Calculated properties

| formula | system | functional | remark | result |
|---|---|---|---|---|
| amorphous HfO2 with 6.7 OH/nm² | reaction [C2H5O]* + Hf(NEtMe)4 → NEtMe* + [C2H5O]Hf(NEtMe)3 (Hf(NEtMe)4 = tetrakis(ethylmethylamido)hafnium) at a full inhibitor layer of ethanol (bound by EtOH + OH* → C2H5O* + H2O; 5.9 per nm²), 1.19 nm² cell | ωB97M-V//r²SCAN+rVV10 | not checked against measurements; one patch of a glass that a learned potential made | reaction energy with the products still adsorbed, referenced to the separated reactants -0.38 eV; ΔE_r for non-interacting reactants going to non-interacting products 0.35 eV |
| TiN(111) with a full monolayer of O at the next-layer N lattice sites and 1/3 ML H bonded to O | reaction Ru(cymene)(chd) → Ru(cymene)* + chd (with further changes of bonds; Ru(cymene)(chd) = (1,3-cyclohexadiene)(p-cymene)ruthenium), 0.93 nm² cell | rev-vdW-DF2//r²SCAN+rVV10 | not checked against measurements; other bonds change too | reaction energy with the products still adsorbed, referenced to the separated reactants 0.28 eV; ΔE_r for non-interacting reactants going to non-interacting products 0.86 eV; ΔE_des (gaseous product) 0.58 eV |
| amorphous SiO2 with 4.1 OH/nm² | reaction O-H* + Ni(dmap)2 → O-Ni(dmap)* + Hdmap (Ni(dmap)2 = bis(1-dimethylamino-2-propoxo)nickel), 1.45 nm² cell | ωB97M-V//r²SCAN+rVV10 | not checked against measurements; one patch of a glass that a learned potential made; the slab has a lower form | reaction energy with the products still adsorbed, referenced to the separated reactants -2.07 eV; ΔE_r for non-interacting reactants going to non-interacting products -0.48 eV; ΔE_des (gaseous product) 1.59 eV |